compound	symmetry	system	theory	remark	result
InNbO4	P2/c	Ag substituting for In, 1 in 4	MVS	-	total spin magnetic moment of the cell 1.997 μ_B; maximum local spin moment 0.759 μ_B
BaZrO3	I4/mcm	substitutional Ca impurity at the Zr site (Ca_Zr), 12.5% Ca doping	DFT (PBEsol)	doubtful: the moment doesn't fit the electron count, so bands are partly filled on this k-mesh	total spin magnetic moment of the cell 1.627 μ_B; maximum local spin moment 0.188 μ_B
CuPN2	I-42d	substitutional W impurity at the Cu site (W_Cu), 1 out of 8	DFT (PBEsol)	doubtful: the moment doesn't fit the electron count, so bands are partly filled on this k-mesh	total spin magnetic moment of the cell 2.631 μ_B; maximum local spin moment 0.991 μ_B
thortveitite (Sc2Si2O7)	-	substitutional Ge impurity at the Sc site (Ge_Sc), 1 out of 6	r2SCAN+rVV10	-	total spin magnetic moment of the cell 1 μ_B; maximum local spin moment 0.368 μ_B
Ti2SnPtS8	P3m1	neutral Sn antisite on the S site (Sn_S) (site 5 of 8), cell size N_atoms = 36	DFT-LDA	-	total spin magnetic moment of the cell 0.001 μ_B; maximum local spin moment 0.001 μ_B
In2AlP3	Pm	neutral P interstitial, 24-atom cell	hybrid DFT (HSE06)	doubtful	total spin magnetic moment of the cell 0.500 μ_B; maximum local spin moment 0.135 μ_B
Sr2AgCuAs2	P-6m2	neutral As-site vacancy (V_As) (next to 3 Cu), cell size N_atoms = 24	PBEsol+D3(BJ)	doubtful	total spin magnetic moment of the cell 0.413 μ_B; maximum local spin moment 0.014 μ_B
Tl2InBiBr6	R3	neutral H interstitial defect (H_i), cell size N_atoms = 30	DFT (r2SCAN)	-	total spin magnetic moment of the cell 1 μ_B; maximum local spin moment 0.295 μ_B
tavorite-type FeSO4F	C2/c	substitutional Sn impurity at the Fe site (Sn_Fe), 1 out of 4	DFT (PBEsol)	not the ground state	total spin magnetic moment of the cell 14 μ_B; maximum local spin moment 3.858 μ_B
CeIrIn5	P4/mmm	substitutional Mn impurity at the Ir site (Mn_Ir), 1 out of 4	DFT (PBEsol)	doubtful	total spin magnetic moment of the cell 5.457 μ_B
Ni2In3	P-3m1	substitutional vanadium impurity at the Ni site, 1 out of 12	DFT (r2SCAN)	doubtful	total spin magnetic moment of the cell 2.944 μ_B
MgTlF3	Pm-3m	Cd substituting for Tl, 1 in 8	r2SCAN+rVV10	-	total spin magnetic moment of the cell 1 μ_B; maximum local spin moment 0.508 μ_B